Computed values

According to DFT-PBEsol, FrMnBi in P4/nmm (on the lattice of FrMnSb) has a computed minimum direct energy gap of 0.332 eV.

According to DFT-PBEsol, Os<sub>3</sub>Al in Fm-3m, No. 225 has a volume of 14.0 A^3/atom.

At the DFT-PBEsol level, YbPdAs in P-62m, No. 189 (under 6 GPa pressure) (remark: 4f levels left out) shows a computed band gap of 0.00 eV.

According to PBEsol+DMFT, Ti3Cu4 in I4/mmm (-2.4% biaxial strain in the (001) plane) has a max. long-lived d moment (PM state) of 0.388 μ_B, a largest equal-time local magnetic moment of any d shell of 1.702 μ_B and a quasiparticle mass enhancement 1/Z of 1.311.

At the r2SCAN+rVV10 level, ordered TiAuAl<sub>0.5</sub>Ga<sub>0.5</sub> in P-4m2, No. 115 (remark: doubtful) shows a CBM effective mass of 0.76 m0.

According to DFT (LDA), Co<sub>3</sub>Pt<sub>2</sub> in P-3m1, No. 164 has a DOS near E<sub>F</sub> (about ±0.2 eV) of 2.720 states/eV per atom and a maximum site-projected spin moment of 0.000 μ_B.

According to GAM, Sr<sub>3</sub>SnSe in Pm-3m, No. 221 has a volume of 41.6 A^3/atom.

At the DFT-PBEsol level, CoNiInSb in Pmn2<sub>1</sub>, No. 31 shows a ΔH<sub>f</sub> of -0.10 eV/atom.

According to DFT-PBEsol, Sn<sub>3</sub>Zn<sub>2</sub>CdS<sub>3</sub>Se<sub>3</sub> in Cm, No. 8 has a computed minimum direct energy gap of 0.926 eV.

According to MACE-MPA-0 (machine-learned potential), La<sub>4</sub>In<sub>2</sub>O in I4/mmm, No. 139 has a G<sub>VRH</sub> of 20.88 GPa, a Hill Young's modulus E<sub>H</sub> of 55.18 GPa, a stiffness matrix element C11 of 86.82 GPa, a stiffness matrix element C12 of 36.70 GPa, a stiffness matrix element C13 of 35.06 GPa and a stiffness matrix element C33 of 77.91 GPa.

At the DFT-r2SCAN level, Ti<sub>4</sub>Mn<sub>2</sub>Ir<sub>4</sub>NiPtAl<sub>4</sub> in I-42m, No. 121 (using the Hf<sub>4</sub>Mn<sub>2</sub>Ir<sub>4</sub>NiPtAl<sub>4</sub> cell parameters) shows an average nearest-neighbor distance of 2.657 Å and a mean bond length between the Ti site and its 14 nearest neighbours of 2.871 Å.

At the PET-MAD-S 1.6 (machine-learned potential) level, Ga<sub>3</sub>B<sub>3</sub>As<sub>4</sub>P<sub>2</sub> in P3m1, No. 156 shows a G<sub>VRH</sub> of 70.71 GPa, a Hill Young's modulus E<sub>H</sub> of 170.6 GPa, a stiffness matrix element C11 of 186.0 GPa, a stiffness matrix element C12 of 48.55 GPa, a stiffness matrix element C13 of 36.23 GPa and a stiffness matrix element C33 of 264.2 GPa.